DFT results

rhombohedral Ca2Cd9Zn8 (R-3m) by r2SCAN → average volume per atom 19.8 Å3/atom
monoclinic Pt2VO6 (P2/m) by r²SCAN+U → average volume per atom 11.0 Å3/atom
monoclinic Sc4Se5S (C2/m) by HSE06 → average volume per atom 23.8 Å3/atom
orthorhombic LaCu2O4 (Pmmm) by r²SCAN+U → average volume per atom 13.4 Å3/atom
orthorhombic Ti3MoC3 (Cmcm) by r²SCAN+rVV10 → average volume per atom 11.2 Å3/atom
hexagonal YZnSn (P6_3/mmc) by PBEsol → average volume per atom 22.2 Å3/atom
rhombohedral K2RuOsO6 (R3) by r²SCAN+rVV10 → average volume per atom 14.5 Å3/atom
rhombohedral Li2Sn2Te3 (R-3m) by r²SCAN+rVV10 → average volume per atom 28.4 Å3/atom